Crystal & Functional & Remark & Result \\
\hline
non-crystalline Se$_{40}$Si$_{28}$Ge$_{19}$S$_{13}$ & r²SCAN with HSE06's shift & a learned potential made the glass & real part of the refractive index at 1550 nm 2.604 \\
non-crystalline Hf$_{0.5}$Si$_{0.5}$O$_{0.8}$N$_{0.8}$ & r²SCAN+rVV10 & a learned potential made the glass & Cahill-Watson-Pohl minimum thermal conductivity at T = 300 K 1.1 W/m·K; Cahill–Pohl κ$_{min}$(T → ∞) 1.2 W/m·K; longitudinal sound speed c$_L$ 5.57 km s⁻¹; v$_T$ 2.99 km s⁻¹ \\